Simulation summary

## KAlSeTe (I2_12_12_1, orthorhombic), +3.6% [010] uniaxial strain, lateral dimensions fixed
DD-r2SCANH results
computed band gap: 3.99 eV

## WGeSi (P-62m), on the lattice of RuGeSi
vdW-DF3-opt1 results
computed band gap: 0.00 eV

## OsB (Immm, orthorhombic)
HSE06 results
computed band gap: 0.00 eV

## Sr2Ni2Ru2Si3Ge (C2), +0.75% biaxial strain in the (001) plane
HSE12s+SOC results
computed band gap: 0.00 eV

## TiPtSi (F-43m), +1% biaxial strain in the (001) plane, other dimensions held
DD-RSH-CAM results
computed band gap: 1.42 eV

## Ca5SSe4 (Immm, orthorhombic)
GW (G0W0 from r2SCAN) results
remark: doubtful: differences from other cells or methods may come from unequal k-meshes, smearings or other settings
computed band gap: 3.66 eV

## MnOsAl (P4/nmm)
HLE17 results
computed band gap: 0.00 eV

## YPdZn4 (R3m, rhombohedral)
r2SCAN-L results
computed band gap: 0.00 eV